When the reaction Co(Me-amd)* → Co* + Me-amd* on Co/Si-terminated CoSi(100) (Me-amd: N,N'-dimethylacetamidinate) is calculated with rev-vdW-DF2, the Co-N distance in the transition state (breaking bond) is 2.52 Å, the magnitude of the transition state's imaginary frequency (rigid slab) is 54 cm-1, the net Bader charge on the adsorbate in the transition state is -0.71 e and the zero-point correction to the forward barrier is -0.02 eV.

When the reaction Co(CH3CH(CH3)NCHCHNC(CH3)CH3)(iPr-dad)* → Co(iPr-dad)* + CH3CH(CH3)NCHCHNC(CH3)CH3* on Al/Co-terminated CoAl(110) (iPr-dad: 1,4-diisopropyl-1,4-diazabutadiene) is calculated with rev-vdW-DF2 (remark: the barrier may be far too high, as the path may not begin at the reactant's lowest pose), the Co-N distance in the transition state (breaking bond) is 3.08 Å, the magnitude of the transition state's imaginary frequency (rigid slab) is 110 cm-1, the net Bader charge on the adsorbate in the transition state is -1.59 e and the zero-point correction to the forward barrier is 0.05 eV.